## cyclo-CH2CH2CH2CH2CH2CH adsorption structure on Mo(111)
rev-vdW-DF2 results
shortest C-Mo distance (adsorbate C, surface Mo): 2.27 Å
shortest H-Mo distance (adsorbate H, surface Mo): 2.14 Å
intramolecular C–H bond length of the adsorbed species: 1.14 Å
longest C-C bond length in the adsorbate: 1.54 Å